Computed values

- amorphous HfO₂ film surface with an areal OH density of 6.7/nm², GaCl3 adsorbed on a full inhibitor layer of aniline (bound by aniline + OH* → C6H6N* + H2O; 4.2 per nm²), less one molecule per cell,, 1.19 nm² supercell: optB88-vdW//r²SCAN+rVV10 (remark: not checked against measurements; one patch of a glass that a learned potential made) molecular adsorption energy (negative if bound) -1.19 eV
- clean TiN(100) surface, reaction WCl5 → WCl4* + Cl* at a full inhibitor layer of bis(dimethylamino)dimethylsilane (bound by SiMe2(NMe2)2 → SiC4H12N* + C2H6N*; 1.1 per nm²), 1.78 nm² supercell: r²SCAN+rVV10 (remark: not checked against measurements; its electronic state is in doubt) energy of the adsorbed products relative to the separated reactants -2.56 eV